Calculated properties

[TM] Ta2VSnSe8 (space group P3m1): total magnetic moment per atom = 0.1 μB/atom
[SevenNet-0 (machine-learned potential)] In3GaPAs3 (space group Cm), -1% biaxial strain in the (001) plane: energy relative to the unstrained structure = 1.333 meV/atom, average in-plane stress (tensile positive) = -0.783 GPa
[PBEsol+SOC] Pd2CuGa (space group P4/mmm), +1.6% biaxial strain in (001), no Poisson relaxation: DOS within ~0.2 eV of EF = 0.198 states/eV per atom, avg. Fermi velocity vF = 6.000 10⁵ m/s
[PBEsol] Pt4CuAl3 (space group P2/m): compression modulus = 208 GPa
[rev-vdW-DF2] hafnium tetrachloride (HfCl4) (space group P2/c): electron effective mass m* = 2.52 mₑ
[r2SCAN] TiW2Mo4Al (space group R3m), R3m ordering, 75% unlike pairs: atomic volume = 16 Å³ per atom
[r2SCAN] Lu3Co2Zn (space group P4/mmm): vt (polycrystal) = 2.199 km s⁻¹, elastic Debye temperature θD = 273.6 K
[r2SCAN] Mg2Ni2Si3 (space group C2/m), at 2 GPa: distance from silicon to the furthest atom in its first coordination sphere = 2.963 Å, volumetric change = -1.599 %
[r2SCAN+rVV10] Hf2TiTe6 (space group C2/m), (100) plane strained biaxially by +2%: DOS within ~0.2 eV of EF = 0.258 states/eV per atom
[MACE-MPA-0 (machine-learned potential)] Zr3TiS (space group Pm-3m): polycrystalline longitudinal sound velocity = 5.487 km s⁻¹, vt (polycrystal) = 2.685 km s⁻¹, elastic Debye temperature θD = 318.0 K
[PBEsol] Mn7Pb (space group Fm-3m) (remark: doubtful): total magnetic moment per atom = 1.1 μB/atom
[GAM] FeCuSn (space group Cmcm): calculated band gap Eg = 0.0 eV
[PBEsol] Na2SiAsP (space group Ima2): atomic volume = 23 Å³ per atom
[PBEsol] Si2C3 (space group C2/m), ε = +2% along [100], all other strain components zero: calculated minimum vertical band gap = 1.425 eV
[BEEF-vdW] WRuCoAl (space group Pmmm) (remark: doubtful: it includes the strain energy of another functional's geometry): formation energy from the elements = -0.2 eV/atom
[vdW-DF-cx] Ta2Mo2CN3 (space group P3m1): DOS within ~0.2 eV of EF = 0.323 states/eV per atom